DFT results

According to r²SCAN and r²SCAN+rVV10, BaTeS<sub>2</sub> (space group Imm2, No. 44) (remark: signs depend on the cell's orientation) has a Pockels coefficient (r51) of 4.30 pm/V, a Pockels coefficient (r33) of 2.28 pm/V, a Pockels coefficient (r42) of 1.97 pm/V, a Pockels coefficient (r13) of 1.49 pm/V and a Pockels coefficient (r23) of 0.61 pm/V.

According to r²SCAN and r²SCAN+rVV10, ordered Mg<sub>0.2</sub>Cd<sub>0.8</sub>Se (space group R3m, No. 160) (remark: signs depend on the cell's orientation) has a Pockels coefficient (r33) of 3.30 pm/V, a Pockels coefficient (r22) of -2.91 pm/V, a Pockels coefficient (r13) of -1.95 pm/V and a Pockels coefficient (r51) of -1.91 pm/V.

At the r²SCAN level, YHfF7 (space group P21) (remark: signs depend on the cell's orientation) shows a Pockels coefficient (r22) of 0.50 pm/V, a Pockels coefficient (r32) of 0.23 pm/V, a Pockels coefficient (r12) of -0.15 pm/V, a Pockels coefficient (r43) of 0.12 pm/V, a Pockels coefficient (r52) of 0.07 pm/V and a Pockels coefficient (r61) of 0.04 pm/V.

According to r²SCAN, Zn<sub>3</sub>BeSe<sub>4</sub> (space group P-43m, No. 215) (remark: signs depend on the cell's orientation) has a Pockels coefficient (r41) of -1.62 pm/V.

At the r²SCAN and r²SCAN+rVV10 level, AsOF (space group Cc) (remark: signs depend on the cell's orientation) shows a Pockels coefficient (r31) of -0.13 pm/V, a Pockels coefficient (r51) of 0.06 pm/V, a Pockels coefficient (r21) of -0.04 pm/V and a Pockels coefficient (r13) of 0.03 pm/V.

At the r²SCAN and r²SCAN+rVV10 level, Sr<sub>2</sub>MgSbAs (space group Cmc2<sub>1</sub>, No. 36) (remark: signs depend on the cell's orientation) shows a Pockels coefficient (r33) of -1.64 pm/V, a Pockels coefficient (r42) of 0.75 pm/V, a Pockels coefficient (r23) of 0.71 pm/V, a Pockels coefficient (r51) of -0.27 pm/V and a Pockels coefficient (r13) of -0.05 pm/V.

At the r²SCAN level, CuAlTeSe (space group I212121) (remark: signs depend on the cell's orientation) shows a Pockels coefficient (r41) of -1.23 pm/V, a Pockels coefficient (r52) of -1.11 pm/V and a Pockels coefficient (r63) of -0.98 pm/V.

According to r²SCAN, LaZrF7 (space group P21) (remark: signs depend on the cell's orientation) has a Pockels coefficient (r22) of -0.49 pm/V, a Pockels coefficient (r32) of -0.31 pm/V, a Pockels coefficient (r52) of -0.22 pm/V, a Pockels coefficient (r43) of -0.20 pm/V, a Pockels coefficient (r61) of -0.14 pm/V and a Pockels coefficient (r63) of -0.04 pm/V.